trigonal AuPd$_{2}$In (#156) by r2SCAN meta-GGA → formation energy per atom -0.09 eV per atom
full-Heusler HfNi2Sn (Fm-3m) by r2SCAN+rVV10 → N(E) within ~0.2 eV of E$_{F}$ 0.485 states/eV per atom, average band velocity magnitude at E$_{F}$ 4.256 10⁵ m/s
Ti4C3N (Pm-3m) by r2SCAN meta-GGA (remark: doubtful: it includes the strain energy of another functional's geometry) → formation energy per atom -1.29 eV per atom
cubic LiH (#225) by DFT (PBEsol) → a 3.980 Å, crystallographic density D$_{x}$ 0.837 g/cm3, mean nearest-neighbor separation 1.990 Å [measured: a = 4.1 Å, density = 0.78 g/cm³ (288 to 293 K)]